First-principles data

Calculations on Ca on Ga's site in β-Ga2O3 (C2/m) (octahedral Ga site, charge -1, no free-carrier scattering, 1e20 defects/cm³) with r²SCAN + T-matrix and Boltzmann transport (remark: this method missed its lab check on dopants that give free carriers; the defect's scattering is probably a little low) yield a mean defect-induced phonon scattering rate at 1.5 THz of 1.3 ns⁻¹, a mean defect-induced phonon scattering rate at 2 THz of 5.1 ns⁻¹, a mean defect-induced phonon scattering rate at 3 THz of 34 ns⁻¹, a mean defect-induced phonon scattering rate at 4 THz of 47 ns⁻¹ and a mean defect-induced phonon scattering rate at 6 THz of 51 ns⁻¹.
Calculations on phosphorus on the antimony site (P(Sb)) in cubic aluminum antimonide (No. 216) (neutral defects at 1e20 cm⁻³) with HSE06 (partly with r²SCAN force constants) + T-matrix and Boltzmann transport (remark: the same calculation in r2SCAN missed its lab check) yield a mean defect-induced phonon scattering rate at 0.5 THz of 0.038 ns⁻¹, a mean defect-induced phonon scattering rate at 1 THz of 0.66 ns⁻¹, a mean defect-induced phonon scattering rate at 1.5 THz of 4.6 ns⁻¹, a mean defect-induced phonon scattering rate at 2 THz of 22 ns⁻¹ and a mean defect-induced phonon scattering rate at 3 THz of 81 ns⁻¹.
With PBEsol (partly with r²SCAN force constants) + T-matrix and Boltzmann transport, we obtain for gallium on the magnesium site (Ga(Mg)) in periclase (magnesium oxide) (q = +1, defect density 1×10²⁰ cm⁻³, without phonon-carrier scattering) (remark: the same calculation in r2SCAN missed its lab check on dopants that give free carriers; the defect's scattering is probably a little low) a mean defect-induced phonon scattering rate at 2 THz of 0.41 ns⁻¹, a mean defect-induced phonon scattering rate at 3 THz of 2.8 ns⁻¹, a mean defect-induced phonon scattering rate at 4 THz of 17 ns⁻¹, a mean defect-induced phonon scattering rate at 6 THz of 160 ns⁻¹, a mean defect-induced phonon scattering rate at 8 THz of 56 ns⁻¹ and a mean defect-induced phonon scattering rate at 12 THz of 76 ns⁻¹.
With PBEsol (partly with r²SCAN force constants) + T-matrix and Boltzmann transport, we obtain for hafnium on the aluminum site (Hf(Al)) in wurtzite aluminum nitride (No. 186) (q = +1, defect density 1×10²⁰ cm⁻³, without phonon-carrier scattering) (remark: the same calculation in r2SCAN missed its lab check on dopants that give free carriers; the defect's scattering is probably a little low) a mean defect-induced phonon scattering rate at 2 THz of 13 ns⁻¹, a mean defect-induced phonon scattering rate at 3 THz of 410 ns⁻¹, a mean defect-induced phonon scattering rate at 4 THz of 330 ns⁻¹, a mean defect-induced phonon scattering rate at 6 THz of 84 ns⁻¹, a mean defect-induced phonon scattering rate at 8 THz of 85 ns⁻¹ and a mean defect-induced phonon scattering rate at 12 THz of 71 ns⁻¹.
With HSE06 (partly with r²SCAN force constants) + T-matrix and Boltzmann transport, we obtain for a hydrogen interstitial defect (H(i)) in 4H-silicon carbide (4H polytype, -1 charge state, defect concentration 1×10²⁰ cm⁻³, free-carrier scattering neglected) (remark: the same calculation in r2SCAN missed its lab check on dopants that give free carriers; the defect's scattering is probably a little low) a mean defect-induced phonon scattering rate at 2 THz of 0.12 ns⁻¹, a mean defect-induced phonon scattering rate at 3 THz of 0.67 ns⁻¹, a mean defect-induced phonon scattering rate at 4 THz of 2.6 ns⁻¹, a mean defect-induced phonon scattering rate at 6 THz of 46 ns⁻¹, a mean defect-induced phonon scattering rate at 8 THz of 130 ns⁻¹ and a mean defect-induced phonon scattering rate at 12 THz of 47 ns⁻¹.
With HSE06 (partly with r²SCAN force constants) + T-matrix and Boltzmann transport, we obtain for nitrogen on the oxygen site (N(O)) in rhombohedral indium gallium zinc oxide (No. 160) (ordered configuration, Ga3Zn1-coordinated O site, defect charge -1, 1×10²⁰ defects per cm³, scattering by free carriers not included) (remark: the same calculation in r2SCAN missed its lab check on dopants that give free carriers; the defect's scattering is probably a little low; the real, disordered material conducts heat much less well) a mean defect-induced phonon scattering rate at 0.5 THz of 0.0054 ns⁻¹, a mean defect-induced phonon scattering rate at 1 THz of 0.079 ns⁻¹, a mean defect-induced phonon scattering rate at 1.5 THz of 0.39 ns⁻¹, a mean defect-induced phonon scattering rate at 2 THz of 1.8 ns⁻¹, a mean defect-induced phonon scattering rate at 3 THz of 18 ns⁻¹ and a mean defect-induced phonon scattering rate at 4 THz of 15 ns⁻¹.
Calculations on lanthanum on the zinc site (La(Zn)) in wurtzite zinc oxide (q = +1, defect density 1×10²⁰ cm⁻³, without phonon-carrier scattering) with r²SCAN + T-matrix and Boltzmann transport (remark: this method missed its lab check on dopants that give free carriers; the defect's scattering is probably a little low) yield a mean defect-induced phonon scattering rate at 1.5 THz of 140 ns⁻¹, a mean defect-induced phonon scattering rate at 2 THz of 120 ns⁻¹, a mean defect-induced phonon scattering rate at 3 THz of 59 ns⁻¹ and a mean defect-induced phonon scattering rate at 4 THz of 42 ns⁻¹.
With HSE06 (partly with r²SCAN force constants) + T-matrix and Boltzmann transport, we obtain for arsenic on the aluminum site (As(Al)) in alpha-alumina (No. 167) (neutral defects at 1e20 cm⁻³) (remark: the same calculation in r2SCAN missed its lab check) a mean defect-induced phonon scattering rate at 2 THz of 0.93 ns⁻¹, a mean defect-induced phonon scattering rate at 3 THz of 7.2 ns⁻¹, a mean defect-induced phonon scattering rate at 4 THz of 70 ns⁻¹, a mean defect-induced phonon scattering rate at 6 THz of 150 ns⁻¹, a mean defect-induced phonon scattering rate at 8 THz of 160 ns⁻¹ and a mean defect-induced phonon scattering rate at 12 THz of 140 ns⁻¹.